Computed values

| formula | symmetry | method | remark | volume [Å³ per atom] |
|---|---|---|---|---|
| KBa2BiO5 | Immm, #71 | MACE-MPA-0 (machine-learned potential) | - | 20 |
| Mn2Co3Si | Cmmm, #65 | DFT (r2SCAN) | - | 11 |
| CaGa2SiN4 | I-42m, #121 | PET-OMat-S (machine-learned potential) | - | 12 |
| MoVSe4 | Pmma, #51 | rVV10 | - | 21 |
| FePtCu2 | I-4m2 | EAM (force field) | - | 12 |
| VCr5Mo | P21/m | DFT (r2SCAN) | - | 12 |
| RhZn2Ga | P63/mmc, #194 | DFT (PBEsol) | - | 15 |
| CoTi2S4 | C2/m, #12 | DFT (PBEsol) | - | 15 |
| Rb2ReBr6 | Fm-3m, #225 | PET-OMat-S (machine-learned potential) | not the ground state | 35 |
| NaCu4Se3S | P3m1 | DFT (r2SCAN) | - | 19 |
| HfTiPd | Pnma, #62 | r²SCAN+rVV10 | - | 18 |
| KTlCl2 | Fm-3m, #225 | PET-OMat-S (machine-learned potential) | - | 29 |
| Cr2Co2Ni3Pt | Fmmm, #69 | PET-OMat-S (machine-learned potential) | - | 12 |
| Ta2AgPd3Cu2 | I4/mmm, #139 | EAM (force field) | doubtful: it relaxed to a cell whose proportions differ from the given one's by over 8% | 16 |
| Mg4Sc5Al | P4/mmm, #123 | MACE-MPA-0 (machine-learned potential) | - | 22 |
| TaVGa | Imma | hybrid DFT (HSE06) | - | 15 |